DFT results

Compound & Symmetry & System & Method & Calculated largest gap near EF [eV] & Calculated ε(lowest unoccupied) − ε(highest occupied) [eV] & expt. \\
\hline
rhombohedral NiPtF₆ & R3̄ & neutral point defect Pt(Ni), cell size N_atoms = 32 & DFT (PBEsol) & 0.667 & 0.000 & - \\
α-quartz GeO₂ & P3₁21 & point defect F(O), substituted fraction x = 1/18 & DFT (PBEsol) & 2.885 & 0.000 & undoped GeO2 (hexagonal, quartz type, P3121): band gap 6.6 eV \\